When Pt$_{3}$Co$_{2}$La (Cmmm, no. 65) is calculated with DFT-HSE06, the theoretical band-gap energy is 0.0 eV.

When In$_{2}$ZnPd$_{3}$ (P4/mmm, no. 123) is calculated with DFT-PBEsol (remark: without LO-TO splitting), the highest phonon wavenumber at q = 0 (without LO–TO splitting) is 173 1/cm.

When a nanosheet of ReMo$_{2}$SSe$_{5}$ (Cm, no. 8) (2-layer stack) is calculated with BEEF-vdW, the DOS near E$_{F}$ (about ±0.2 eV) is 0.594 states/eV per atom.

We ran HSE12s on Cu3AgZn2Si2S8 (P1) and found that its theoretical band-gap energy is 2.8 eV.

We ran r2SCAN+SOC on the (001) face of SnCuNb (Pnma, no. 62) (d$_{slab}$ = 11.8 Å) and found that its DOS near E$_{F}$ (about ±0.2 eV) is 0.475 states/eV per atom.

When MoW2Mn6Si3 (C2/m) is calculated with BEEF-vdW, the E$_{form}$ is -0.2 eV per atom.

When Ag at the Cd position in Cd$_{2}$Mg$_{2}$CsAs$_{3}$ (Pmmm, no. 47) (substitution level 1/8) is calculated with MACE-MPA-0 (machine-learned potential), the energy of substitution is 0.2 eV.

We ran DFT-HSE06 on a neutral O vacancy (next to 2 Fe and 1 Sc) in ScBiFe2O6 (Amm2) (30-atom cell, from the pure elements) (remark: not the ground state) and found that its defect formation energy is 3.9 eV.

When Au at the Pt position in cubic Laves phase Pt$_{2}$La (substitution level 1/16) is calculated with DFT-PBEsol, the energy of substitution is 0.8 eV.

When the (11-20) surface of CoNi5 (P-6m2) (3.7 Å film) is calculated with DFT-HSE06, the theoretical band-gap energy is 0.0 eV.

When Nb substituting for Ca in CaF2 (Fm-3m) (1 in 8) is calculated with WC (remark: doubtful: it includes the strain energy of another functional's geometry), the energy of substitution is 7.5 eV.

When the (100) face of HgLi$_{2}$SiSe$_{4}$ (I$\bar{4}$2m, no. 121) (d$_{slab}$ = 14.3 Å) is calculated with DFT (LDA), the VBM depth below vacuum is 4.8 eV.

We ran PET-MAD-S 1.6 (machine-learned potential) on Sn$_{2}$Sc$_{8}$SeS$_{5}$ (Immm, no. 71) and found that its transverse wave speed c$_{T}$ in a polycrystalline solid is 3.239 km s⁻¹ and its θ$_{D}$ from elastic constants is 394.6 K.

We ran DFT-HSE06 on the (11$\bar{2}$0) face of AlPdSr$_{2}$ (R3m, no. 160) (d$_{slab}$ = 8.7 Å) (remark: doubtful) and found that its DOS near E$_{F}$ (about ±0.2 eV) is 0.813 states/eV per atom.

When Sn substituting for Ge (site 2 of 4) in Ta5V5Ge6 (Amm2) (1 in 12) is calculated with OFR2 (remark: doubtful: it includes the strain energy of another functional's geometry), the energy of substitution is 1.6 eV.

When a sheet of Pt3S2Te3Se is calculated with PET-MAD-S 1.6 (machine-learned potential), the E$_{form}$ is -0.4 eV per atom.

We ran vdW-DF-C09 on the (001) face of NiPt$_{2}$ (I4$_{1}$/amd, no. 141) (d$_{slab}$ = 5.7 Å) (remark: doubtful: it includes the strain energy of another functional's geometry) and found that its E$_{surf}$ is 2.9 J/m².

We ran evGW0@r2SCAN on Cs2CoS2F (P-3m1) and found that its theoretical largest spacing between adjacent energy levels near the Fermi level is 1.949 eV and its theoretical E$_{gap}$ (HOMO-LUMO) is 1.949 eV.

We ran DFT-r2SCAN on a neutral Sr vacancy defect in Ga$_{4}$InAg$_{3}$Sr$_{2}$ (P$\bar{4}$m2, no. 115) (cell size N$_{atoms}$ = 30) and found that its average outward displacement of the defect's nearest neighbors is -0.013 Å and its displacement d$_{max}$ of the most displaced host atom is 0.058 Å.

We ran r2SCAN+rVV10 on a nanosheet of antimony trisulfide (Sb$_{2}$S$_{3}$) (P2$_{1}$/m, no. 11) (2-layer stack) and found that its electron effective mass is 0.28 m₀.

We ran DFT-HSE06 on BiAuSr$_{2}$O$_{6}$ (C2/m, no. 12) and found that its theoretical largest spacing between adjacent energy levels near the Fermi level is 3.076 eV and its theoretical E$_{gap}$ (HOMO-LUMO) is 3.076 eV.

We ran SevenNet-l3i5 (machine-learned potential) on Fe$_{4}$P$_{2}$O$_{11}$ (P$\bar{1}$, no. 2) (remark: not the ground state) and found that its mean atomic volume is 11 Å³/atom.

When ZnBeTe$_{2}$ (Pmc2$_{1}$, no. 26) is calculated with mTASK, the hole effective mass m$_{h}$* harmonically averaged over directions is 0.381 m₀.

When Ge at the C position (next to 3 Cr and 3 Ti) in Cr$_{3}$TiC$_{2}$Si$_{2}$ (P3m1, no. 156) (substitution level 1/8) is calculated with DFT-PBEsol, the energy of substitution is 3.9 eV.

We ran DFT-HSE06 on In at the Zn position in ZnCd$_{3}$S$_{3}$Se (Cm, no. 8) (substitution level 1/4) and found that its energy of substitution is 1.4 eV.

We ran DFT-HSE06 on the (010) surface of MgCd2S3 (Cmc21) (7.1 Å film) and found that its electron affinity χ is 3.6 eV.

We ran DD-RSH-CAM on a neutral B vacancy defect (site 2 of 2) in LuCa$_{4}$B$_{3}$O$_{10}$ (Cm, no. 8) (cell size N$_{atoms}$ = 36) and found that its theoretical E$_{gap}$ (HOMO-LUMO) is 4.664 eV, its total magnetic moment per cell is 1 μ_B and its largest local magnetic moment (spin contribution) is 0.790 μ_B.

When a neutral In vacancy defect (next to 6 In and 8 Pd) in In$_{4}$Pd$_{3}$Ir (P4/mmm, no. 123) (cell size N$_{atoms}$ = 32) is calculated with DFT-r2SCAN, the average outward displacement of the defect's nearest neighbors is -0.015 Å and the displacement d$_{max}$ of the most displaced host atom is 0.110 Å.

When Ta at the Hf position (15-fold site) in AlHf$_{3}$N (Cmcm, no. 63) (substitution level 1/18) is calculated with PET-OMat-S (machine-learned potential), the energy of substitution is 0.5 eV.

When Mg$_{2}$K$_{2}$Si$_{2}$O$_{7}$ (P$\bar{3}$1m, no. 162) is calculated with SOGGA (remark: doubtful: it includes the strain energy of another functional's geometry), the E$_{form}$ is -2.6 eV per atom.

When the (001) surface of Ni4Al (Imma) (5.9 Å film) is calculated with DFT-r2SCAN, the average nearest-neighbor distance is 2.362 Å, the slab thickness between the outermost nuclei is 4.615 Å and the shortest interatomic distance is 2.308 Å.

We ran DFT-PBEsol on Al$_{5}$PtRh$_{4}$ (P4/mmm, no. 123) and found that its E$_{form}$ is -1.1 eV per atom.